With BEEF-vdW on rev-vdW-DF2 geometries, we obtain for an ordered monolayer of the carboxylic acid C12H25NO2 (R-COOH → RCOO* + ½ H2, R = 11-aminoundecyl) on clean Cu(100) (packing density 5.26 molecules/nm², 2 per supercell) (remark: this kind of calculation missed its lab check; such changes were mostly too negative) a work function change upon coating of -1.55 eV.
With BEEF-vdW on rev-vdW-DF2 geometries, we obtain for an ordered monolayer of the silanetriol C7H10O3Si (O-H* + R-Si(OH)3 → O-Si(OH)2R* + H2O, R = benzyl) on 4H-SiC(0001), with one OH on each top Si atom (4.88 molecules per nm², 2 per cell) (remark: this kind of calculation missed its lab check; on the hexagonally stacked one of this polytype's two terraces; such changes were mostly too negative; the silanes aren't cross-linked; the uncoated slab has two close forms, which differ in work function) a vacuum level shift ΔE_vac on coating, excluding band bending of 0.08 eV.
Calculations on an ordered monolayer of the sulfonic acid C12H26O3S (R-SO3H → RSO3* + ½ H2, R = dodecyl) on clean Pt(111) (packing density 5 molecules/nm², 1 per supercell) with r2SCAN+rVV10 on rev-vdW-DF2 geometries (remark: this kind of calculation missed its lab check; such changes were mostly too negative; includes a rearrangement of the surface) yield a work function change upon coating of -2.42 eV.
With rev-vdW-DF2, we obtain for an ordered monolayer of the carboxylic acid C13H26O2 (R-COOH → RCOO* + H*, R = dodecyl, H* on a surface anion) on bare wurtzite ZnO(10-10) (3.98 molecules per nm², 2 per cell) (remark: this kind of calculation missed its lab check; such changes were mostly too negative) a vacuum level shift ΔE_vac on coating, excluding band bending of -0.65 eV.
With rev-vdW-DF2, we obtain for an ordered monolayer of the carboxylic acid C5H10O2 (R-COOH → RCOO* + ½ H2, R = butyl) on pristine (100) face of ZrN (packing density 3.18 molecules/nm², 1 per supercell) (remark: this kind of calculation missed its lab check; such changes were mostly too negative) a work function change upon coating of 0.08 eV.
Calculations on an ordered monolayer of the amine C8H19N (R-NH2 → RNH2*, R = octyl) on clean Rh(111) (packing density 4.6 molecules/nm², 2 per supercell) with BEEF-vdW on rev-vdW-DF2 geometries (remark: this kind of calculation missed its lab check; such changes were mostly too negative) yield a work function change upon coating of -3.05 eV.
With rev-vdW-DF2, we obtain for an ordered monolayer of the thiol C6H6S (R-SH → RS* + ½ H2, R = phenyl) on bare Re(0001) (5.08 molecules per nm², 2 per cell) (remark: this kind of calculation missed its lab check; such changes were mostly too negative) a work function change upon coating of -2.05 eV.
Calculations on an ordered monolayer of the thiol C10H5F17S (R-SH → RS* + ½ H2, R = 1H,1H,2H,2H-perfluorodecyl) on clean Ni(111) (packing density 3.21 molecules/nm², 1 per supercell) with r2SCAN+rVV10 on rev-vdW-DF2 geometries (remark: this kind of calculation missed its lab check; such changes were mostly too negative) yield a work function change upon coating of 0.06 eV.